Calculated properties

Within HSE06 on r2SCAN geometries, an O atom (of a hydroxyl; neighbours Ga at 1.89 Å (which has 3 O), In at 2.13 Å (6 O); H at 1.008 Å; 1.01 Å from the defect) at an O vacancy holding two H (charge +2; as one H on metal and a hydroxyl; the missing O was bonded to 2 In, 1 Ga and 1 Zn; nearest metals Ga at 1.9 Å, Zn at 2.4 Å, In at 2.7 Å, In at 3.0 Å and In at 3.7 Å) in amorphous In-Ga-Zn-O (In:Ga:Zn = 3:2:1) (remark: such values missed their lab check; a learned potential made the glass) is found to have a quadrupole coupling C_Q of ¹⁷O of 5.48 MHz and a field-gradient asymmetry η of 0.59. Within ωB97M-V//ωB97X-D3(BJ), gaseous YS (name: yttrium monosulfide) is found to have a Y 5s share of the extra electron's orbital in the relaxed anion of 78 %, a Y 4d share of the extra electron's orbital in the relaxed anion of 5 %, a share of the extra electron's orbital in the relaxed anion that lies outside the free atoms' occupied shells of 12 % and a root-mean-square radius of the extra electron's orbital in the relaxed anion of 2.5 Å. gaseous Mo(C4H6)(CO)3 (name: (butadiene)tricarbonylmolybdenum) was studied in ωB97X-D3(BJ), where its zero-point energy equals 3.086 eV. the reaction MoCl4* → MoCl3* + Cl* on Mo(110) precovered with 5.3 Cl per nm² (1.12 nm² cell) was studied in harmonic transition-state theory on rev-vdW-DF2 (remark: this method missed its lab check on clean surfaces' barriers; the layer rearranges into a higher form than its reference, and a lower one may exist; it may split as it lands; may be too fast, as any rise to the separated fragments isn't counted; further bonds break past the saddle), where its log10 of the forward rate constant in s⁻¹ (200 °C) equals 6.2, its log10 of the forward rate constant in s⁻¹ (300 °C) equals 7.4 and its log10 of the forward rate constant in s⁻¹ (400 °C) equals 8.2. Within r2SCAN-D4//ωB97X-D3(BJ), gaseous GaMe3(AsH3) (name: (arsine)trimethylgallium) (remark: not checked against measurements; the ion is at best metastable) is found to have an anion vertical detachment energy of 1.54 eV. Within HSE06 (relaxed in HSE06), one F atom replacing one O atom in amorphous In-Zn oxide (In:Zn atomic ratio 1:2) (at an O site originally bonded to In at 2.11 Å, In at 2.13 Å, In at 2.26 Å, In at 2.32 Å) (remark: a learned potential made the glass; not checked against measurements; one site in one model; includes a lasting rearrangement of the glass) is found to have a reaction energy of filling the O vacancy (negative if favourable) (from ½F2, charge 0 when empty and +1 when filled, Fermi level at the conduction band minimum) of -4.07 eV and a reaction energy of filling the O vacancy (negative if favourable) (from ½F2, charge +2 when empty and +1 when filled, Fermi level at the conduction band minimum) of -4.48 eV. The reaction Si-CH3 + H2 → Si-H + CH4 of one molecule with one Si-CH3 bond in organosilicate glass (SiCOH) with CH3/Si = 2/3 (Si<sub>27</sub>C<sub>18</sub>O<sub>45</sub>H<sub>54</sub> model) (at one 1.84 Å bond picked for a low product, with the attacked Si bonded to 3 O and 1 C, and the leaving C to 3 H and 1 Si at angles of 107°, 112° and 113° to the bond) was studied in PBE0-D3(BJ) on r2SCAN+rVV10 geometries (remark: the same calculation in r2SCAN+rVV10 missed its lab check on reaction energies; the glass is a bond-switching model), where its reaction energy (from the free gas and the empty glass, with the by-product removed to the gas, negative if favourable) equals -0.20 eV. Within PBE0-D3(BJ)//ωB97X-D3(BJ), gaseous ReO2 (name: rhenium dioxide) (remark: the doublet is spin-contaminated, so the true gap may differ much) is found to have an electronic energy of the doublet relative to the quartet of 0.30 eV. Within DFT-LDA, (La, V) co-doped rutile TiO<sub>2</sub> with 1 La and 1 V on Ti sites in 8 formula units (lowest arrangement found, stress-free, space group P1, the ideal rutile cell's axes a ≤ b, single domain at 0 K and fixed strain) (remark: the same calculation in r2SCAN+rVV10 missed its lab check; the rutile cell is partly reconstructed; the cell is polar, so this may be a frozen ferroelectric's response; undoped rutile TiO2 comes out much too soft) is found to have a permittivity between fields of ±1 MV/cm (along c) of 41.6, a polarization induced by 1 MV/cm (along c, in the stiffer sense) of 3.50 μC/cm², an energy density stored at 1 MV/cm (along c, in the stiffer sense) of 1.73 J/cm³, a polarization induced by 1 MV/cm (along c, in the softer sense) of 3.69 μC/cm² and an energy density stored at 1 MV/cm (along c, in the softer sense) of 1.85 J/cm³. the gas-phase dissociative ionization e⁻ + AlMe(NH2) → Al(NH2) + CH3⁺ + 2 e⁻ was studied in ωB97M-V//ωB97X-D3(BJ) (remark: not checked against measurements), where its thermochemical threshold energy at 0 K equals 11.26 eV. Within optB88-vdW//rev-vdW-DF2, an adlayer of TiCp on N/Ti-terminated TiN(100) (1.07 nm² cell) (remark: not checked against measurements) is found to have a mean formation energy per adsorbate (0.9 per nm², against Ti(s), CH4(g) and H2(g)) of 5.07 eV, a mean formation energy per adsorbate (2.8 per nm², against Ti(s), CH4(g) and H2(g)) of 4.18 eV, a mean formation energy per adsorbate (3.7 per nm², against Ti(s), CH4(g) and H2(g)) of 4.15 eV, a mean formation energy per adsorbate (4.7 per nm², against Ti(s), CH4(g) and H2(g)) of 4.61 eV and a mean formation energy per adsorbate (5.6 per nm², against Ti(s), CH4(g) and H2(g)) of 5.03 eV. a lone W atom on free-standing defective graphene with a two-atom vacancy (where it lands, in a periodic sheet of 70 atoms) was studied in r2SCAN+rVV10, where its work function (on the atom's side) equals 4.07 eV. Within r2SCAN + spin-orbit coupling + Boltzmann transport with a constant mean free path, Fe1 P1 Ta1 (Pnma) (r2SCAN structure, axes b < a < c) (remark: the same calculation in r2SCAN missed its lab check) is found to have an apparent carrier density from the size of the mean Hall coefficient at 295 K of 2.02 ×10²² cm⁻³ and a Hall mobility at 295 K per nm of mean free path of 0.771 cm²/(V s). the dissociation of Al(N(CH<sub>3</sub>)<sub>2</sub>)(Me-amd)* into Al(Me-amd)* and N(CH<sub>3</sub>)<sub>2</sub>* on Al/Rh-terminated RhAl(110) (Me-amd: N,N'-dimethylacetamidinate) was studied in harmonic transition-state theory on rev-vdW-DF2 (remark: this method missed its lab check on barriers), where its log10 of the forward rate constant in s⁻¹ (200 °C) equals 4.5, its log10 of the forward rate constant in s⁻¹ (300 °C) equals 6.0, its log10 of the forward rate constant in s⁻¹ (400 °C) equals 7.1 and its log10 of the backward rate constant in s⁻¹ (300 °C, per site at unit coverages) equals 8.9. Within r2SCAN meta-GGA, a suspended (100)-oriented film, 0.72 nm in thickness, of NiSi<sub>2</sub> (nickel disilicide) (Fm-3m) (5 atomic layers, both faces Si-terminated) is found to have a density of states at the Fermi level of 0.316 states/(eV atom). the Si–H bond-breaking reaction of Si(GeH<sub>3</sub>)<sub>2</sub>(OH)–H, a cluster model for SiGe, with OH⁻(aq) (3 further explicit waters, etchant at 1 mol/L, associative path) was studied in r2SCAN-D4/SMD//B3LYP-D4 (remark: this method missed its lab check; the change with temperature is unreliable), where its log10 of the Eyring rate per bond in s⁻¹ (80 °C, 1 mol/L of etchant) equals 3.9. w-AlN with 25% of the cation sites occupied by Mg and 25% by Zr (dopants filling adjacent c-planes in sequence) (stress-free, Al24Mg12Zr12N48 cell) was studied in r2SCAN meta-GGA (remark: the same calculation in r2SCAN+rVV10 missed its lab check), where its optical permittivity perpendicular to c equals 5.30 and its optical permittivity along c equals 5.25. Within PBE0-D3(BJ) on r2SCAN+rVV10 geometries, the reaction Si-Si + H2 → Si-H + H-Si of one molecule with one Si-Si bond in hydrogenated amorphous silicon carbide (SiC:H) with 42% H (modelled as Si40C44H60) (at one 2.28 Å bond picked as typical, with the attacked Si bonded to 2 C and 2 Si, and the leaving Si to 3 C and 1 Si at angles of 103°, 112° and 117° to the bond) (remark: not checked against measurements; the glass is a bond-switching model) is found to have an energy of the molecule beside the bond before it reacts (relative to the free gas and the empty glass) of 0.01 eV. Within HSE06 (relaxed in HSE06), substitutional N at the O site in a-InGaZnO with In:Ga:Zn = 1:2:1 (at an O site originally bonded to Zn at 1.87 Å, Zn at 1.91 Å, In at 1.99 Å) (remark: a learned potential made the glass; not checked against measurements, and a related check on crystals missed; one site in one model) is found to have a reaction energy of filling the O vacancy (negative if favourable) (from ½N2, charge 0 when empty and -1 when filled, Fermi level at the conduction band minimum) of 0.40 eV and a reaction energy of filling the O vacancy (negative if favourable) (from ½N2, charge +2 when empty and -1 when filled, Fermi level at the conduction band minimum) of -0.79 eV. Within r2SCAN+rVV10 on rescaled rev-vdW-DF2 geometries, carbon incorporated at one Al lattice site 1.1 Å beneath the Al<sub>3</sub>Ti(110) surface (Al-terminated) (C relaxes off the site) (remark: the same calculation in rev-vdW-DF2 missed its lab check on pure metals) is found to have a substitution energy (C taken from gaseous CH4 minus 2 H2, Al returned to solid Al) of 3.64 eV and a segregation energy (from the like site 4.0 Å deep, negative if this site is favored) of 0.16 eV. Within ωB97M-V//ωB97X-D3(BJ), the gas-phase abstraction reaction of H atoms with NbF<sub>5</sub> to give NbF<sub>4</sub> and HF is found to have a Eckart tunneling factor at the highest transition state (100 °C) of 1.4, a Eckart tunneling factor at the highest transition state (200 °C) of 1.2, a Eckart tunneling factor at the highest transition state (300 °C) of 1.1 and a Eckart tunneling factor at the highest transition state (400 °C) of 1.1. Within LC-ωPBE-D3(BJ)/SMD//B3LYP-D4, the aqueous cleavage of the Si-O bond of Si(OH)2-O in the ring Si(OH)2O(SiH2O)3 (a cluster model of SiO2) by F⁻ (3 further explicit waters, etchant at 1 mol/L, associative path) (remark: this method missed its lab check; the change with temperature is unreliable) is found to have a log10 of the Eyring rate per bond in s⁻¹ (80 °C, 1 mol/L of etchant) of 0.8. Si(OEt)4 adsorbed on amorphous HfO2 with 6.7 OH per nm² (coverage 0.84 per nm², intact) was studied in r2SCAN+rVV10 (remark: one small patch, and a learned potential made the glass; a bond of the surface opens), where its shortest bond from adsorbate O to surface Hf equals 2.25 Å, its shortest bond from adsorbate Si to surface O equals 1.88 Å, its largest change in Si-O bond length on adsorption equals 0.098 Å and its largest change in C-O bond length on adsorption equals 0.023 Å. Within r2SCAN meta-GGA, LiTaO<sub>3</sub> (lithium metatantalate) (R3c) (LiNbO3-type structure, in tension along [10-1-1], other stresses relaxed) is found to have a transverse strain (along [-12-10], at 1% tensile strain) of -0.2 %, a transverse strain (along [-12-10], at 2.5% tensile strain) of -0.5 %, a transverse strain (along [-12-10], at 5% tensile strain) of -1.0 %, a transverse strain (along [-12-10], at 6.2% tensile strain) of -1.2 %, a transverse strain (along [-12-10], at 7.5% tensile strain) of -1.4 % and a transverse strain (along [-12-10], at 8.8% tensile strain) of -1.6 %. 2H-WSe2 (P63/mmc) with V on 2% of the W sites (3.2×10²⁰ cm⁻³) (bulk layered crystal, periodic array of neutral dopants, at the undoped r2SCAN+rVV10 lattice, no spin-orbit coupling) was studied in TASK on r2SCAN+rVV10 geometries (remark: not checked against measurements), where its shift of the valence band edge on doping (aligned at the host's cores) equals 0.058 eV, its spectral weight kept by the valence band edge equals 95 %, its share of the valence band edge on V equals 6.3 %, its shift of the conduction band edge on doping (aligned at the host's cores) equals 0.016 eV, its spectral weight kept by the conduction band edge equals 99 % and its share of the conduction band edge on V equals 2.3 %. The etch step *ReO + *O → ReO2(g) (the Re is an adatom, and takes O from the terrace) on Re(0001) bearing 8.6 terrace O per nm² (1.05 nm² cell) was studied in r2SCAN+rVV10 (remark: not checked against measurements; a structure isn't fully relaxed), where its reverse barrier (from the adsorbed products) equals 0.56 eV. a pair of neutral Al and Y atoms in vacuum (lowest electronic state found, spin-unrestricted) was studied in scalar-relativistic r2SCAN, where its expectation value of S² (0.5 Å apart) equals 2.01, its expectation value of S² (0.6 Å apart) equals 0.00, its expectation value of S² (0.7 Å apart) equals 0.00, its expectation value of S² (0.8 Å apart) equals 0.00, its expectation value of S² (0.9 Å apart) equals 6.07 and its expectation value of S² (1 Å apart) equals 6.09. Within LAK with a full core hole on r2SCAN geometries, an O atom (neighbours Zn at 1.91 Å (which has 4 O), In at 2.05 Å (5 O), In at 2.26 Å (6 O)) in amorphous In-Ga-Zn oxide (In:Ga:Zn = 1:1:2) (defect-free, quenched sample 1, 1 eV broadening, energy scale calibrated to ZnO's measured peak) (remark: not checked against measurements; a learned potential made the glass) is found to have a peak cross-section of the O K-edge absorption (1st of 4 peaks) of 0.76 Mb, a peak cross-section of the O K-edge absorption (2nd of 4 peaks) of 0.76 Mb, a peak cross-section of the O K-edge absorption (3rd of 4 peaks) of 0.59 Mb and a peak cross-section of the O K-edge absorption (4th of 4 peaks) of 0.42 Mb. gaseous Ag(tfac) (tfac: trifluoroacetylacetonato) was studied in PBE0-D3(BJ), where its dipole moment equals 4.22 D, its HOMO energy equals -6.84 eV, its theoretical HOMO-LUMO gap equals 4.27 eV, its zero-point energy equals 233.7 kJ/mol, its standard entropy at 298 K equals 455 J/(mol K) and its harmonic wavenumber of the strongest infrared band equals 1683 cm-1. a free-standing brookite TiO<sub>2</sub>(100) slab with 6 cation layers (indexed on a 9.2 × 5.4 × 5.1 Å cell, with 1 HF taken up on each face per 28 Å² cell) was studied in HSE06 on r2SCAN+rVV10 geometries (remark: not checked against measurements), where its surface energy (mean of both faces, relative to the crystal and free HF at 0 K) equals 0.12 J/m² and its energy change from the bare film (per HF taken up, negative if favorable) equals -1.495 eV. a pair of neutral Kr and Sb atoms in vacuum (lowest electronic state found, spin-unrestricted) was studied in scalar-relativistic r2SCAN, where its expectation value of S² (3.5 Å apart) equals 3.75 and its expectation value of S² (3.75 Å apart) equals 3.75. the aqueous half-reaction [Ru(C3H4N2)(H2O)5]³⁺ + e⁻ ⇌ [Ru(C3H4N2)(H2O)5]²⁺ (ligand, in any protonation state: pyrazole) was studied in ωB97M-V/C-PCM//B3LYP-D4 with no outer waters and a literature proton hydration energy (remark: the same calculation in ωB97M-V/SMD missed its lab check), where its standard reduction potential vs SHE equals 1.62 V.